Task: estimate the the study of doping limits (r2SCAN+rVV10, against HSE06's band edges) result for TlScS₂ (thallium scandium sulfide) [R3̄m].
Answer: p-type pinning energy relative to the VBM -1.21 eV and depth of the n-type pinning level below the bottom of the conduction band 0.30 eV

Q: What does the study of doping limits (r2SCAN, against HSE06's band edges) give for Cs₂ZnO₂ (cesium zinc oxide) [I4/mmm]?
A: The p-type pinning energy relative to the VBM is 0.56 eV and the depth of the n-type pinning level below the bottom of the conduction band is -0.19 eV.

Task: estimate the the study of doping limits (r2SCAN+rVV10, against HSE06's band edges) result for NaBaSb (sodium barium antimonide) [P6̄2m].
Answer: p-type pinning energy relative to the VBM -0.71 eV and depth of the n-type pinning level below the bottom of the conduction band -0.60 eV

Task: estimate the the study of doping limits (r2SCAN+rVV10, against HSE06's band edges) result for LuOI [P4/nmm].
Answer: p-type pinning energy relative to the VBM -0.14 eV and depth of the n-type pinning level below the bottom of the conduction band -0.37 eV